[r²SCAN] Mo2WV (P4/mmm): average interband ε₂ between 800 and 2500 nm = 31
[r²SCAN+rVV10] Y5SbSe5 (C2/m): Im ε_inter at ħω = 0.5 eV = 6.8, Im ε_inter at ħω = 0.75 eV = 8.2, Im ε_inter at ħω = 1 eV = 4.3, Im ε_inter at ħω = 1.25 eV = 2.5, Im ε_inter at ħω = 1.5 eV = 1.2, Im ε_inter at ħω = 2 eV = 0.82
[r²SCAN + spin-orbit coupling] Ba4SrAu2O8 (I4/mmm): spin splitting ΔE_VB = 0.00 meV, VB spin-splitting coefficient α = 0.00 eV Å, CB spin splitting = 0.00 meV, linear spin-splitting coefficient of the conduction band = 0.00 eV Å
[HSE] TcYbO3 (R3c): calculated band gap in one spin channel = 3.00 eV